Simulation summary

Within r²SCAN, Sc₅Ir₄In [P4/mmm] is found to have a width of the hyperbolic frequency range of 0.00 eV and an average imaginary part of the interband relative permittivity (800–2500 nm) of 47.